a free-standing (011) film of 7 cation layers cut from antipolar orthorhombic (Pbca) ZrO2, indexed on a 10.1 × 5.3 × 5.1 Å cell, bare by r2SCAN+rVV10 (remark: not checked against measurements) => surface excess stress parallel to the cell edge of length 7.32 Å (positive values indicate tension) 5.33 N/m, surface stress component perpendicular to the 7.32 Å axis (positive in tension) -0.70 N/m, absolute in-plane shear surface stress parallel to the 7.32 Å cell edge 0.02 N/m